DFT results

| compound | case | method | remark | calculated mean energy of the majority-spin V d level in the gap (above the valence band edge) [eV] | calculated bottom of the majority-spin V d level in the gap (above the valence band edge) [eV] | calculated top of the majority-spin V d level in the gap (above the valence band edge) [eV] | filling of the majority-spin V d level in the gap [%] | share on V of the majority-spin V d level in the gap [%] |
|---|---|---|---|---|---|---|---|---|
| 4H-SiC (P63mc) with V on 6.25% of the Si sites (3.0×10²¹ cm⁻³) | periodic array of neutral dopants, site beside 4 C (quasi-cubic), at the undoped r2SCAN lattice, no spin-orbit coupling | LAK on r²SCAN geometries | not checked against measurements | 1.71 | 1.50 | 2.01 | 50 | 84 |